Computed values

splitting of CHCC* into co-products CH* and C2* on the (111) face of copper | r²SCAN+rVV10//rev-vdW-DF2 (remark: not checked against measurements) | energy change of the surface reaction, each species adsorbed on its own: 0.94 eV
hexafluorobutadiene adsorbed on fluorinated wurtzite ZnO(10-10), with 11.9 F per nm², coverage 0.75 per nm², intact | r²SCAN+rVV10 (remark: the surface is metastable, as it has a lower form; a bond of the surface opens) | d_min(C_ads-Zn_surf): 2.07 Å | d_min(C_ads-O_surf): 1.36 Å | maximum change in C–C bond length upon adsorption: 0.187 Å | largest C-F bond length change, adsorbed minus free molecule: 0.162 Å
pristine Si(001)(2×1), band of the antisymmetric Si-H stretch of SiH2 bonded to Ge and Si (mixed with the Si-H stretch of SiH2 bonded to Si; one mode per cell) at the reacting site after the step Si2H6(g) → Si2H5* + H* (at the two atoms of one dimer (bare Si and bare Ge)), cell area 2.4 nm² | DFT (PBEsol) (remark: not checked against measurements; the product may have lower forms; rough, from few k-points) | infrared intensity per cell, sum of the two in-plane polarizations: 17 km/mol
amorphous-phase Ga2O3, O atom (bonded to 3 Ga at 1.85 to 1.98 Å), melt-quench model no. 2, without defects | LAK on r²SCAN geometries (remark: such values missed their lab check; a learned potential made the glass) | C_Q (e²qQ/h) of ¹⁷O: 3.65 MHz
splitting of SiFCH3* into CH3* and SiF* on the NiSi2(111) surface with silicon as the outermost layer | optB88-vdW//rev-vdW-DF2 (remark: not checked against measurements) | energy change of the surface reaction, each species adsorbed on its own: -0.09 eV
the Σ17 (530)[001] symmetric tilt grain boundary in C11b WSi2 | DFT (r2SCAN) | largest interstitial void radius, measured to the nearest nucleus: 2.13 Å
SiH3(NMe2) adsorbed on bare Ru(0001), coverage 0.99 per nm², reacted: split into SiC2H6N (on Ru) and 3 × H (on Ru), 3 Si-H bonds opened | r²SCAN+rVV10 | d_min(Si_ads-Ru_surf): 2.32 Å | d_min(H_ads-Ru_surf): 1.67 Å
AlN in the NaCl (B1) structure containing 2.08% boron on the metal sites, stress-free, Al47BN48 SQS supercell, one configuration | DFT (r2SCAN) (remark: not checked against measurements) | lattice parameter a: 4.041 Å
N at the Σ5(001) twist GB in fcc Rh, interstitial solute, 1.38×10¹⁴ atoms/cm² | DFT (r2SCAN) | d_min(N-Rh): 1.94 Å | Bader charge of the N solute: -0.87 e | change in grain boundary normal expansion with respect to the clean boundary: 0.08 Å
P–P pair (neutral atoms, isolated), energies in the center-of-mass system, classical scattering by the repulsive branch of the lowest state identified | scalar-relativistic MP2 (remark: not checked against measurements) | elastic momentum-transfer cross section Qm at 100 eV: 3.01 Å² | elastic momentum-transfer cross section Qm at 300 eV: 1.60 Å² | elastic momentum-transfer cross section Qm at 1000 eV: 0.727 Å² | elastic momentum-transfer cross section Qm at 3000 eV: 0.298 Å²
organosilicate glass (SiCOH) with CH2 as a quarter of its bridges (modelled as Si32C16O48H32), reaction Si-O + NH3 → Si-NH2 + H-O of one molecule with one Si-O bond, at one 1.62 Å bond picked for a low product, with the attacked Si bonded to 4 O, and the leaving O to 2 Si at an angle of 131° to the bond | rev-vdW-DF2 on r²SCAN+rVV10 geometries (remark: barely checked against measurements; the glass is a bond-switching model; probably about 0.2 eV too low, to judge by coupled cluster on molecules) | ETS (vs. free gas + empty glass): 2.38 eV | energy barrier relative to the most stable pre-reaction complex at the bond: 2.84 eV
alpha-quartz SiO2 (space group P3221), As on Si's site next to As on Si's site, charge +1, spin 1/2, about C1 symmetry, nucleus: As with 4 O at 1.68 Å, part of the defect, 3.15 Å from the atom with the most spin | r²SCAN on HSE06 geometries (remark: this charge is never the stable one) | CQ(⁷⁵As): -30.4 MHz | N↑ − N↓ in the atom's Voronoi cell: 0.003 electrons
ferroelectric LiNbO3 (space group R3c), Ni on Li's site | DD-RSH-CAM | shortest Ni–O bond length, q = +3: 2.02 Å | magnitude of the Ni displacement from its lattice site for defect charge +3: 0.07 Å | shortest Ni–O bond length, q = +2: 1.96 Å | magnitude of the Ni displacement from its lattice site for defect charge +2: 0.15 Å | shortest Ni–O bond length, q = +1: 2.08 Å | magnitude of the Ni displacement from its lattice site for defect charge +1: 0.15 Å
WAl5 (space group P6_322), (10-12)-oriented surface, outer planes as cut: Al2/Al2/AlW/Al2 at depths of 0.0/0.5/1.0/1.5 Å | optB88-vdW//rev-vdW-DF2 (remark: not checked against measurements) | surface energy per unit area (at mid-range chemical potentials): 1.55 J m⁻²
intermediate in the aqueous cleavage of the Si-F bond of SiH2(SiH3)-F (a cluster model of silicon after a halogen's etch) by water (helped by HF), 3 further explicit waters, etchant at 1 mol/L, associative path; at this point: adduct | ωB97M-V/SMD//B3LYP-D4 | Wiberg bond index of the Si–F bond to the leaving group: 0.48 | IAO atomic charge at the Si centre: 0.88 e | IAO charge on the leaving F: -0.62 e | Wiberg bond order of the new Si–O bond: 0.23
Hf2CuSi4 (space group Cmcm), after r2SCAN structural relaxation, unit cell with c < a < b | r²SCAN+SOC | vF (Fermi-surface average): 5.66 ×10⁵ m/s
low-k OSG Si-C hydrolysis (aqueous, ethylenediamine-assisted, cluster model SiF3-CH3), 3 additional explicit water molecules, 1 M etchant, associative mechanism | ωB97M-V/SMD//B3LYP-D4 (remark: this method missed its lab check; the change with temperature is unreliable) | Gibbs free energy barrier at 80 °C (largest rise from the reactants or any preceding minimum): 138.5 kJ/mol | decadic logarithm of the Eyring–Polanyi rate per bond in s⁻¹ at 80 °C with etchant at 1 mol dm⁻³: -7.6
OH* on Br-precovered Mo(110), 5.3 Br nm⁻², surface cell area 1.12 nm² | rev-vdW-DF2 | net Bader charge of the adsorbate: -0.62 e | change in surface work function after adsorption: -0.26 eV | largest harmonic frequency of the adsorbed species: 3607 1/cm
amorphous gallium zinc oxide (Ga:Zn = 1:1 in atomic ratio) with interstitial oxygen, charge -2, as an oxide ion, with O bonded to Ga at 1.97 Å, Zn at 1.97 Å, Ga at 2.09 Å, Ga at 2.17 Å | DFT (r2SCAN) (remark: a learned potential made the glass) | largest harmonic vibrational wavenumber with only the defect atoms free to move: 519 1/cm | Bader charge of that O: -1.33 e
Zr(NMe2)4 adsorbed on bare α-Al2O3(0001), molecular adsorption, coverage 0.73 nm⁻² | RPBE-D3//r²SCAN+rVV10 (remark: not checked against measurements) | ΔE_ads (negative means binding): -5.70 eV
the reaction Al(CH3)2Br* → Al(CH3)Br* + CH3* on Al-terminated γ-TiAl(110) | rev-vdW-DF2 (remark: this method puts whole depositions too far uphill) | energy change of the surface reaction, each species adsorbed on its own: -0.01 eV
isolated neutral Li–Zn atom pair, spin-polarized (unrestricted), lowest state found | scalar-relativistic CCSD(T) (remark: unlike r2SCAN's) | net number of unpaired electrons at 0.5 Å: 1
RuF5(ad) + Al(N(CH3)2)3(ad) → RuF4(ad) + Al(N(CH3)2)3F(ad) on RuAl(100) (Al-terminated) | r²SCAN+rVV10//rev-vdW-DF2 (remark: this method puts whole depositions too far uphill) | energy change of the surface reaction, each species adsorbed on its own: -2.14 eV
LiPd (space group P-6m2), geometry optimized at the r²SCAN level | r²SCAN+SOC + Boltzmann transport with a constant mean free path (remark: the same calculation in r2SCAN missed its lab check; so anisotropic that a polycrystal's value can lie far from the mean) | nH(295 K) from the magnitude of the mean Hall coefficient: 3.55 ×10²² cm⁻³ | Hall mobility per nm of mean free path at 295 K: 1.47 cm² V⁻¹ s⁻¹
gas-phase dissociative ionization e⁻ + Hf(OMe)4(CO) → Hf(OMe)4 + CO⁺ + 2 e⁻ | ωB97M-V//ωB97X-D3(BJ) (remark: not checked against measurements) | Eth (thermochemical, 0 K): 14.31 eV
SiO2 on (001) silicon (model 3), O atom (bonded to 1 Si at 1.53 Å; 0.0 Å from the defect's centre; 5.5 Å into the amorphous SiO2 from the interface) at an O dangling bond (backed by one Si) (charge -1; 5.5 Å into the amorphous SiO2 from the interface) in a stack | hybrid DFT (HSE06) (remark: one small model of the interface) | IAO-derived net atomic charge q(O) in the ground state: -1.06 e
Al3Sc (space group Pm-3m), isolated 0.72 nm thick (110) slab, 5 atomic planes, Al termination on each side, ordered N adsorption on the top surface at 4.2 atoms nm⁻² | DFT (r2SCAN) | z(N) − z(highest film atom): 0.28 Å | d_min(N_ads–Al): 1.75 Å
nitrogen vacancy near the interface of silicon (001) with Si3N4, 0.5 Å into the Si from interface 2, at a site bonded to 3 Si, Fermi level at the VBM of Si, against N2 molecules | DFT (r2SCAN) (remark: one site in one model; not converged with the cell's size; not checked against measurements) | formation energy for a defect charge of -1: 3.80 eV
one F atom replacing one O atom in amorphous In-Zn oxide (In:Zn atomic ratio 2:1), charge -1, as a fluoride ion, with two electrons trapped near it, with F bonded to In at 2.21 Å, In at 2.34 Å, In at 2.40 Å, In at 2.46 Å | DFT (r2SCAN) (remark: a learned potential made the glass; in a larger cell the conduction band may take its electrons) | largest harmonic vibrational wavenumber with only the defect atoms free to move: 357 1/cm | Bader charge of that F: -0.82 e
amorphous InGaZn4O7 capped with amorphous Al2O3, O atom (bonded to 3 Al at 1.73 to 1.96 Å; 5.4 Å into the amorphous Al2O3 from the interface) in a stack | HSE06 ΔSCF (remark: atoms' shifts narrowly missed their lab check; one small model of the interface; includes this model's interface dipole) | O 1s chemical shift from the average binding energy in the bulk-like region of the amorphous InGaZn4O7: 0.57 eV
LuSi (space group Cmcm) | r²SCAN+SOC (remark: not checked against measurements) | Fermi surface area (both spin channels included): 19.1 Å⁻² | vF (Fermi-surface average): 5.88 ×10⁵ m/s | Fermi-level DOS per atom: 0.420 states/(eV atom)
gaseous Ga(OiPr)2, name: diisopropoxogallium | ωB97M-V//ωB97X-D3(BJ) (remark: not checked against measurements) | first vertical ionization energy: 7.86 eV | adiabatic ionisation energy: 6.80 eV | vertical electron affinity (VEA): 1.49 eV | adiabatic electron affinity: 2.36 eV | vertical detachment energy (VDE) of the anion: 2.85 eV